First-principles data

## Ge(111), with one H on each top Ge atom, after adsorbing 1.6 H per nm², reaction H(g) → H(surface), 1.25 nm² cell
RPBE//r2SCAN+rVV10 results
remark: r2SCAN+rVV10 missed its lab check on metals; a rebuilt layer, which a real surface needn't reach
mean reaction energy (from zero up to this coverage): -1.86 eV

## α-cristobalite SiO2(101) with a single-silanol surface concentration of 4.9 × 10¹⁴ cm⁻², reaction Y-O-H* + TiCl4 → Y-O-TiCl3* + HCl (next cycle's ligand exchange; following O-H* + YCp3 → O-Y(C5H5)2* + CpH and then O-Y(C5H5)2* + H2O → O-Y(C5H5)(OH)* + CpH and then O-Y(C5H5)(OH)* + H2O → O-Y(OH)2* + CpH; the grafted Y is bonded to three O and one OH of the surface), 1.63 nm² supercell
r2SCAN+rVV10 results
remark: not checked against measurements; a surface group had already gained or lost an atom, unlike in the equation; the starting fragment isn't quite the equation's
adsorption energy before reaction (negative if bound): -2.04 eV
reaction energy (from the separated reactants to the separated products): -1.01 eV
reaction energy (from the separated reactants to the separated products, at the best site found): -1.17 eV
reaction energy (from the separated reactants to the adsorbed products, before desorption): -1.43 eV
desorption energy of the gaseous product: 0.42 eV

## a-In-Zn-O (cation ratio In:Zn = 1:2), In atom (bonded to 5 O; 3.20 Å from the defect) at an O vacancy holding two H (charge 0; as two H on metals; the missing O was bonded to 1 In and 3 Zn; nearest metals Zn at 1.8 Å, In at 1.8 Å, Zn at 2.2 Å, Zn at 2.7 Å and In at 3.2 Å)
DFT-r2SCAN results
remark: not checked against measurements; a learned potential made the glass; with the core hole its sign may differ
initial-state In 1s binding-energy shift (relative to its element's mean in the defect-free film): 0.15 eV
initial-state In 1s binding-energy shift (relative to the same atom without the defect): 0.00 eV

## LiF surface with (100) orientation, ligand transfer F* + AlH(CH3)2 → H* + AlF(CH3)2, which hands H to a top Li atom (originally bonded to 5 F), 1.18 nm² surface cell
r2SCAN+rVV10 results
remark: the ligand ends on another atom
zero-point correction to the reaction energy (from the separated reactants to the separated products): -0.01 eV